First-principles data

compound	case	method	remark	initial-state O 1s binding energy relative to the average for oxygen in the defect-free film [eV]	initial-state chemical shift of the O 1s XPS binding energy from the same atom's defect-free value [eV]
amorphous InGaZnO4 (cooled at 3 K/ps)	O atom (bonded to 1 In, 1 Ga and 2 Zn; 2.82 Å from the defect) at interstitial H (charge +1; as a hydroxyl; nearest metals Ga at 2.3 Å, Zn at 2.4 Å, Zn at 2.5 Å, Ga at 2.6 Å and Zn at 3.2 Å)	r²SCAN	not checked against measurements; a learned potential made the glass; without the cell's charged background, about 0.2 eV higher per unit of positive charge; with the core hole its sign may differ	0.31	-0.20